crystal & case & functional & remark & result \\
\hline
reaction Zr(CH3O)(MeCp)2(CH3)* → Zr(cyclo[C(CH2)CHCHCHCH])(CH3O)(MeCp)(CH3)* + H* on Al-terminated D023-ZrAl3(110) & - & rev-vdW-DF2 & this method missed its lab check & barrier height from the adsorbed reactant to the transition state 1.58 eV; apparent activation energy relative to the gas-phase reactant 0.27 eV \\
reaction CH3OH* → CH3O* + H* on Ru(10-15) precovered with 1.2 DMPD per nm² & 1.69 nm² cell, dmpd: 2,4-dimethylpentadienyl & optB88-vdW//rev-vdW-DF2 & the same calculation in rev-vdW-DF2 missed its lab check on clean surfaces' barriers & barrier height from the adsorbed reactant to the transition state 0.47 eV; reverse activation barrier from the separately adsorbed products 1.26 eV \\
the reaction CF2O* → CFO* + F* on Ir(100) & - & RPBE//rev-vdW-DF2 & the reactant is unbound in this method, so this means little & barrier height from the adsorbed reactant to the transition state 0.10 eV \\
the reaction SiHN(CH3)2* → N(CH3)2* + SiH* on Co/Si-terminated CoSi2(110) & - & RPBE//rev-vdW-DF2 & - & barrier height from the adsorbed reactant to the transition state 0.73 eV \\
reaction CH3I* → CH3* + I* on Si-terminated ZrSi2(021) (axes c < a < b) & - & optB88-vdW//rev-vdW-DF2 & the same calculation in rev-vdW-DF2 missed its lab check & barrier height from the adsorbed reactant to the transition state 0.70 eV; apparent activation energy relative to the gas-phase reactant -0.06 eV \\
H loss from cyclo[CCH2CH2CHCCH2CHCH]* to the surface, giving cyclo[CCH2CHCHCCH2CHCH]* + H*, on Rh(100) & - & optB88-vdW//rev-vdW-DF2 & the same calculation in rev-vdW-DF2 missed its lab check & barrier height from the adsorbed reactant to the transition state 0.45 eV \\
bond scission in adsorbed SiICH2CHCH2 yielding SiCH2CHCH2* + I* on the Ni/Si termination of NiSi(010) (Miller indices for b < a < c) & - & rev-vdW-DF2 & this method missed its lab check & barrier height from the adsorbed reactant to the transition state 0.12 eV \\
reaction Ti(CH3CH(CH3)O)4* → Ti(CH3CH(CH3)O)3* + CH3CH(CH3)O* on Si-terminated C54-TiSi2(111) precovered with 3.3 N(CH3)2 per nm² & A = 1.82 nm² & r2SCAN+rVV10//rev-vdW-DF2 & the same calculation in rev-vdW-DF2 missed its lab check on clean surfaces' barriers; only an estimate, as no saddle converged & barrier height from the adsorbed reactant to the transition state 1.96 eV; apparent activation energy relative to the gas-phase reactant 1.08 eV \\
reaction Ru(dmbd)(CO)3* → Ru(CH3C(CH2)C(CH2)CH2)(CO)3* + H* on Al-terminated RuAl(100) precovered with 1.9 CH3CH(CH2)CH3 per nm² & 1.61 nm² cell, dmbd: 2,3-dimethylbutadiene & r2SCAN+rVV10//rev-vdW-DF2 & the same calculation in rev-vdW-DF2 missed its lab check on clean surfaces' barriers; DFT didn't follow the whole path & barrier height from the adsorbed reactant to the transition state 1.21 eV \\
the reaction Ti(N(CH3)2)Cl* → TiCl* + N(CH3)2* on N/Ti-terminated TiN(100) & - & rev-vdW-DF2 & this method missed its lab check; an earlier saddle may be higher & barrier height from the adsorbed reactant to the transition state 1.83 eV \\
elementary step cyclo[CH2CH2CH2CHCH]* → cyclo[CH2CH2CHCHCH]* + H* on Si-terminated HfSi (210), axes b < c < a & - & r2SCAN+rVV10//rev-vdW-DF2 & the same calculation in rev-vdW-DF2 missed its lab check & barrier height from the adsorbed reactant to the transition state 0.90 eV; apparent activation energy relative to the gas-phase reactant -0.12 eV \\
*COOH → *CO + *OH on the Al-terminated (10-11) facet of Ni2Al3 & - & RPBE//rev-vdW-DF2 & - & barrier height from the adsorbed reactant to the transition state 0.67 eV \\
reaction CH3OH* → CH3* + OH* on Mo(321) precovered with 1.2 PhEt per nm² & 1.67 nm² cell, PhEt: ethylbenzene & rev-vdW-DF2 & this method missed its lab check on clean surfaces' barriers & barrier height from the adsorbed reactant to the transition state 0.78 eV; reverse activation barrier from the separately adsorbed products 3.15 eV \\
the reaction Pt(CH3)2(CO)* → Pt(CH3)(CO)* + CH3* on Pt(111) & - & RPBE//rev-vdW-DF2 & - & barrier height from the adsorbed reactant to the transition state 0.67 eV \\
reaction Al(CH3)2Cl* → Al(CH3)2* + Cl* on Al-terminated Al3Ta(110) precovered with 8.6 Cl per nm² & A = 1.4 nm² & RPBE//rev-vdW-DF2 & the surface itself rearranges; an adsorbed state may be short-lived; the layer has a lower arrangement that the search missed; the layer rearranges into a higher form than its reference, and a lower one may exist; may include a further rebuilding of the surface; the reactant is unbound in this method, so this means little & barrier height from the adsorbed reactant to the transition state 0.71 eV \\
surface reaction SiCl4* → SiCl3* + Cl* on silicon-terminated NiSi2(111) precovered with 1.7 PF3/nm² & A = 1.15 nm² & optB88-vdW//rev-vdW-DF2 & the same calculation in rev-vdW-DF2 missed its lab check on clean surfaces' barriers; only an estimate, as no saddle converged & barrier height from the adsorbed reactant to the transition state 0.46 eV; transition-state energy relative to that on the clean surface, both referenced to the gas phase -0.26 eV \\
step AlH(CH3)Cl* → AlHCl* + CH3* on the θ phase of CuAl2, (101) facet, Al/Cu-terminated & - & optB88-vdW//rev-vdW-DF2 & the same calculation in rev-vdW-DF2 missed its lab check & barrier height from the adsorbed reactant to the transition state 0.58 eV; apparent activation energy relative to the gas-phase reactant -0.88 eV \\
dissociation of adsorbed C2H2 into CHC* and H* on Al-terminated NiAl(100) & - & r2SCAN+rVV10//rev-vdW-DF2 & the same calculation in rev-vdW-DF2 missed its lab check & barrier height from the adsorbed reactant to the transition state 1.30 eV; apparent activation energy relative to the gas-phase reactant -1.90 eV \\
dissociation of adsorbed Rh(CH2CHCH2)(CO)2 into adsorbed Rh(CH2CHCH2)(CO) and CO on the Al/Rh-terminated RhAl(110) surface bearing 4.0 C2H5 per nm² & A = 1.01 nm² & r2SCAN+rVV10//rev-vdW-DF2 & the same calculation in rev-vdW-DF2 missed its lab check on clean surfaces' barriers; the layer rearranges into a higher form than its reference, and a lower one may exist & barrier height from the adsorbed reactant to the transition state 0.22 eV \\
the reaction SiH3Cl* → SiH2Cl* + H* on Si-terminated IrSi(011) (axes b < a < c) precovered with 8.9 Cl per nm² & 1.57 nm² cell & optB88-vdW//rev-vdW-DF2 & the same calculation in rev-vdW-DF2 missed its lab check on clean surfaces' barriers; the saddle has no imaginary mode on a rigid slab; DFT didn't follow the whole path & barrier height from the adsorbed reactant to the transition state 0.54 eV; transition-state energy relative to that on the clean surface, both referenced to the gas phase 0.58 eV \\
cleavage of AlHI2* into AlHI* and I* on Al/Cu-terminated η2-CuAl(001) (setting with b shortest and a longest) & - & RPBE//rev-vdW-DF2 & - & barrier height from the adsorbed reactant to the transition state 0.27 eV; apparent activation energy relative to the gas-phase reactant -1.23 eV \\
cyclo[CH(SiCl)CHCHCHCH]* → (Cp)* + SiCl* on the Mo/Si-terminated tetragonal MoSi2(110) surface & - & rev-vdW-DF2 & this method missed its lab check & barrier height from the adsorbed reactant to the transition state 0.85 eV \\
surface reaction AlI3* → AlI2* + I* on aluminum-terminated Al3Ti(110) precovered with 3.6 N(CH3)2/nm² & A = 1.4 nm² & rev-vdW-DF2 & this method missed its lab check on clean surfaces' barriers; the layer rearranges into a higher form than its reference, and a lower one may exist; the barrier may be too high, as the path starts above the reactants' lowest state; the saddle has no imaginary mode on a rigid slab & barrier height from the adsorbed reactant to the transition state 1.07 eV \\
reaction Hf(N(CH3)2)4(NH)* → Hf(HN(CH3)2)(N(CH3)2)3N* on Hf/N-terminated HfN(100) & - & optB88-vdW//rev-vdW-DF2 & the same calculation in rev-vdW-DF2 missed its lab check & barrier height from the adsorbed reactant to the transition state 1.61 eV \\